crystal, space group, case, functional, result
C2N3Nb3Ta2, Amm2, +2.4% biaxial strain in the (001) plane, DFT (r2SCAN), "density of states within about 0.2 eV of the Fermi energy 0.501 states/eV per atom; strain energy Es 26.75 meV atom⁻¹; average in-plane normal stress (+ tensile, − compressive) 15.72 GPa"
MoW2, P-3m1, +1.5% biaxial strain in the (0001) plane, SCAN, density of states within about 0.2 eV of the Fermi energy 0.450 states/eV per atom; average Fermi velocity 8.309 10⁵ m/s
Ga2InP2Sb, Imm2, -, DFT-PBE, density of states within about 0.2 eV of the Fermi energy 0.020 states/eV per atom
IrMo2, Fm-3m, at 3 GPa, revPBE, density of states within about 0.2 eV of the Fermi energy 0.944 states/eV per atom; average Fermi velocity 3.864 10⁵ m/s